{"formula": "ordered Al0.5In0.5N", "sg": "P4/mmm, No. 123", "xc": "PBE", "lowest optical phonon frequency at Γ (imaginary shown as negative) [1/cm]": -163.1}
{"formula": "SnPbF2Cl2", "sg": "P4mm, No. 99", "xc": "PET-MAD-S 1.6 (machine-learned potential)", "lowest optical phonon frequency at Γ (imaginary shown as negative) [1/cm]": -81.07}
{"formula": "Hg2SeTe", "sg": "P3m1", "case": "+3% uniaxial strain along [11-20], other dimensions held", "xc": "Stillinger-Weber (force field)", "lowest optical phonon frequency at Γ (imaginary shown as negative) [1/cm]": 40.88}
{"formula": "ordered Mg0.5Zn0.5GeO3", "sg": "R3, No. 146", "xc": "LDA", "lowest optical phonon frequency at Γ (imaginary shown as negative) [1/cm]": 145.8, "orientationally averaged electronic relative permittivity εr,∞": 3.925, "directionally averaged long-wavelength refractive index": 1.981, "ne − no": -0.063}
{"formula": "Cu5Co3", "sg": "P-6m2", "xc": "EAM (force field)", "lowest optical phonon frequency at Γ (imaginary shown as negative) [1/cm]": -79.70}
{"formula": "Pd2InBi", "sg": "Pmn21", "xc": "PET-OMAD-S (machine-learned potential)", "lowest optical phonon frequency at Γ (imaginary shown as negative) [1/cm]": 61.79}
{"formula": "yttrium scandium silicide YScSi", "sg": "I4/mmm, No. 139", "xc": "PET-OMat-S (machine-learned potential)", "lowest optical phonon frequency at Γ (imaginary shown as negative) [1/cm]": 112.4}
{"formula": "TiSi2GeO8", "sg": "P-1, No. 2", "xc": "PBEsol", "lowest optical phonon frequency at Γ (imaginary shown as negative) [1/cm]": 94.97, "orientationally averaged electronic relative permittivity εr,∞": 4.795, "directionally averaged long-wavelength refractive index": 2.190}
{"formula": "Mn-Pt-Ni compound Mn5Pt3Ni2", "sg": "P4/mmm, No. 123", "xc": "PET-OMat-S (machine-learned potential)", "lowest optical phonon frequency at Γ (imaginary shown as negative) [1/cm]": 48.84}
{"formula": "ScPb2TaO6", "sg": "Amm2", "case": "+1% biaxial strain in the (001) plane", "xc": "PET-OMat-S (machine-learned potential)", "lowest optical phonon frequency at Γ (imaginary shown as negative) [1/cm]": 39.02}
{"formula": "ordered Li3OCl0.5I0.5", "sg": "P4/mmm, No. 123", "xc": "MACE-MPA-0 (machine-learned potential)", "lowest optical phonon frequency at Γ (imaginary shown as negative) [1/cm]": 55.74}
{"formula": "ordered In0.25Ga0.75Sb", "sg": "P-4m2, No. 115", "xc": "PBEsol", "lowest optical phonon frequency at Γ (imaginary shown as negative) [1/cm]": 37.95}
{"formula": "strontium zinc nitride Sr2ZnN2", "sg": "I4/mmm, No. 139", "xc": "optB88-vdW", "lowest optical phonon frequency at Γ (imaginary shown as negative) [1/cm]": 109.5}
{"formula": "layered hexagonal AlN", "case": "uniaxial strain ε = +1.2% along [0001]", "xc": "PBE", "remark": "doubtful", "lowest optical phonon frequency at Γ (imaginary shown as negative) [1/cm]": 79.55}
{"formula": "Fe9Pt2Co", "sg": "P4/mmm", "xc": "EAM (force field)", "lowest optical phonon frequency at Γ (imaginary shown as negative) [1/cm]": 102.1}
{"formula": "tungsten oxide WO3", "sg": "Cmcm, No. 63", "case": "[001]–[100] shear strain: +1.5%", "xc": "r2SCAN", "lowest optical phonon frequency at Γ (imaginary shown as negative) [1/cm]": 71.61}
{"formula": "ordered Ga0.125Al0.875P", "sg": "Pm, No. 6", "case": "uniaxial strain ε = +1% along [010]", "xc": "r2SCAN", "lowest optical phonon frequency at Γ (imaginary shown as negative) [1/cm]": 100.8, "orientationally averaged electronic relative permittivity εr,∞": 7.620, "directionally averaged long-wavelength refractive index": 2.760}
{"formula": "Al2PAs", "sg": "P3m1", "case": "+1.2% shear strain between [1-100] and [0001]", "xc": "PBEsol", "lowest optical phonon frequency at Γ (imaginary shown as negative) [1/cm]": 82.61, "orientationally averaged electronic relative permittivity εr,∞": 8.960}
{"formula": "strontium silver silicide SrAg2Si2", "sg": "I4/mmm, No. 139", "case": "+3% (001) biaxial strain, out-of-plane dimension fixed", "xc": "PBEsol", "lowest optical phonon frequency at Γ (imaginary shown as negative) [1/cm]": 74.01}
{"formula": "C", "sg": "Fmmm, No. 69", "case": "uniaxial strain ε = -1% along [100]", "xc": "optB88-vdW", "lowest optical phonon frequency at Γ (imaginary shown as negative) [1/cm]": 843.2}
{"formula": "L12 Ru3Nb", "xc": "optB88-vdW", "lowest optical phonon frequency at Γ (imaginary shown as negative) [1/cm]": 129.7}
{"formula": "PbZrN2", "sg": "P3m1", "xc": "PBE+D3(BJ)", "lowest optical phonon frequency at Γ (imaginary shown as negative) [1/cm]": 57.10}
{"formula": "indium selenide InSe", "case": "two-dimensional structure", "xc": "PET-MAD-S 1.6 (machine-learned potential)", "lowest optical phonon frequency at Γ (imaginary shown as negative) [1/cm]": 33.56}
{"formula": "beta-Mg3As2", "case": "under biaxial strain of +1% in the (10-10) plane", "xc": "PBEsol", "lowest optical phonon frequency at Γ (imaginary shown as negative) [1/cm]": 106.8}